First-principles data

| Compound | Case | Theory | Remark | Surface stress component parallel to the 5.43 Å lattice vector (positive = tensile) [N/m] | Diagonal component of the surface stress tensor perpendicular to the 5.43 Å lattice vector (tension taken as positive) [N/m] | Magnitude of the surface shear stress along the 5.43 Å cell edge [N/m] |
|---|---|---|---|---|---|---|
| 6-cation-layer CeO2(100) slab (fluorite, Fm-3m) in vacuum | adsorbate density 4 H2O/29 Å² on each face | r²SCAN+rVV10 | not checked against measurements | -0.78 | -0.78 | 0.13 |